DFT results

Task: estimate the r²SCAN+rVV10 result for a (11-20) slab of Pb₄CdSTe₄ in R-3m (film 8.8 angstroms in thickness).
Answer: calculated minimum vertical band gap 1.457 eV

Q: What does HSE06 give for the (100) surface of LiCaBi in Pnma (3.8 Å film)?
A: The calculated minimum vertical band gap is 1.383 eV.

Q: What does HSE06 give for a (11-20) slab of LiBaInCl₆ in P312 (film 13.1 angstroms in thickness)?
A: The calculated minimum vertical band gap is 4.439 eV.

Task: estimate the HSE06 result for a (10-11) slab of BaBi₂O₆ in P-31m (film 11.1 angstroms in thickness).
Answer: calculated minimum vertical band gap 2.778 eV
When bulk BaBi2O6 (P-31m) is measured, the optical gap is 1.93 eV (diffuse reflectance).

Task: estimate the HISS+SOC result for the (11-20) surface of K6O2Se in P-31m (6.9 Å film).
Answer: calculated minimum vertical band gap 2.143 eV

Q: What does HSE06 give for a (11-20) slab of Pb₃CdS₂Se₂ in R-3m (film 4.2 angstroms in thickness)?
A: The calculated minimum vertical band gap is 2.749 eV.

Q: What does r²SCAN+D3(BJ) give for a (11-20) slab of Ga₅N₂As₂Sb in R3m (film 5.6 angstroms in thickness)?
A: The calculated minimum vertical band gap is 0.815 eV.

Task: estimate the r2SCAN result for a (1 0 0) slab of Ge₃Si₂C in I-4m2 (3.7 Å thick hydrogen-passivated film).
Answer: calculated minimum vertical band gap 1.179 eV

Task: estimate the HSE06 result for a (1 1 0) slab of RbHgBr₃ in C2/m (film 8.3 angstroms in thickness).
Answer: calculated minimum vertical band gap 3.796 eV

Task: estimate the r2SCAN result for the (110) surface of SrCO3 in Ama2 (5.4 Å film).
Answer: calculated minimum vertical band gap 4.270 eV

Q: What does HSEsol give for the (100) surface of WTiO4 in P21212 (9.3 Å film)?
A: The calculated minimum vertical band gap is 0.980 eV.

Q: What does HISS give for a (11-20) slab of Ga₂Al₃PAs₄ in R3m (film 6.0 angstroms in thickness)?
A: The calculated minimum vertical band gap is 1.289 eV.

Task: estimate the LDA result for alpha-SnSe in Pnma.
Answer: calculated minimum vertical band gap 0.838 eV
In the lab, SnSe (Pnma) shows a smallest direct gap of 1.2 eV (orthorhombic, 300 K).

Task: estimate the N12-SX result for a (110) surface slab of HgZnS₂ (film thickness ~8 Å, plane indexed on the ordered lattice, Se replacing the outermost S atoms).
Answer: calculated minimum vertical band gap 2.424 eV

Q: What does SG4 give for the (10-10) surface of CdZn2S3 in P31m (5.8 Å film)?
A: The calculated minimum vertical band gap is 2.321 eV.

Q: What does HSE06 give for the (010) surface of Cd3STe2 in Imm2 (13.3 Å film)?
A: The calculated minimum vertical band gap is 1.864 eV.